{"compound": "Al8Rh (100) surface", "space_group": "No. 139", "system": "8.4 Å slab", "method": "WC", "work function [eV]": 3.8}
{"compound": "EuKS4Si", "space_group": "No. 11", "system": "Al atom occupying a Si lattice site (AlSi), 1 in every 4 substituted", "method": "HSE06", "remark": "doubtful: it includes the strain energy of another functional's geometry", "substitution energy [eV]": 0.0}
{"compound": "Cu7Ge", "space_group": "No. 225", "system": "Sn atom occupying a Ge lattice site (SnGe), 1 in every 4 substituted", "method": "r2SCAN", "remark": "doubtful", "density of states within about 0.4 eV of the Fermi level [states/eV per atom]": 0.291}
{"compound": "AgLaY4 (101) surface", "space_group": "No. 123", "system": "10.4 Å slab", "method": "HSE06", "work function [eV]": 3.0}
{"compound": "Ru2NiCuAl4", "space_group": "I4mm", "method": "HSE06", "density of states within about 0.2 eV of the Fermi level [states/eV per atom]": 0.203}
{"compound": "As2BIn2P", "space_group": "No. 44", "method": "r2SCAN", "formation energy [eV/atom]": 0.0}
{"compound": "GeIr2LaSn", "space_group": "No. 67", "system": "Co atom occupying an Ir lattice site (CoIr) (5-fold site), 1 in every 12 substituted", "method": "r2SCAN", "substitution energy [eV]": 1.0}
{"compound": "C4NbTa4 (001) surface", "space_group": "No. 87", "system": "6.7 Å slab", "method": "LDA", "remark": "doubtful", "density of states within about 0.2 eV of the Fermi level [states/eV per atom]": 0.372}
{"compound": "KRbS3Sn2", "space_group": "No. 166", "method": "PBEsol", "remark": "doubtful", "hole mass (harmonic mean over directions) [m_e]": 0.279}
{"compound": "IrRbTe2", "space_group": "No. 166", "method": "PBEsol", "remark": "without LO-TO splitting", "highest zone-center phonon frequency [cm-1]": 180}
{"compound": "Mg2O4Si", "space_group": "No. 164", "system": "Pt atom occupying a Mg lattice site (PtMg) (site 2 of 2), with 25% platinum", "method": "r²SCAN+D3(BJ)", "net spin moment of the cell [μB]": 2, "largest spin moment on one atom [μB]": 1.307}
{"compound": "CdHgTe4Zn2", "space_group": "No. 115", "method": "r²SCAN+D3(BJ)-ATM", "remark": "doubtful", "mean electronic relative permittivity": 8.883, "long-wavelength refractive index (mean over directions)": 2.981}
{"compound": "Al12Mo", "space_group": "No. 204", "system": "Nb atom occupying a Mo lattice site (NbMo), 1 in every 4 substituted", "method": "vdW-DF2", "remark": "doubtful: it includes the strain energy of another functional's geometry", "substitution energy [eV]": 0.4}
{"compound": "ZrNiGe", "space_group": "P63mc", "method": "r2SCAN", "lattice constant a [Å]": 4.091, "lattice constant c [Å]": 6.573, "density [g/cm³]": 7.759, "mean distance to the nearest neighbour [Å]": 2.501, "shortest distance between two atoms [Å]": 2.450}
{"compound": "Ba2Pb2HfZr3O12", "space_group": "P-4m2", "method": "SCAN", "remark": "doubtful", "hole mass (harmonic mean over directions) [m_e]": 1.582}
{"compound": "As6CdGa2In5Sb2", "space_group": "No. 8", "system": "middle one of the dopant pairs", "method": "PBEsol", "remark": "doubtful", "interaction energy of the pair (negative for attraction) [eV]": 0.014}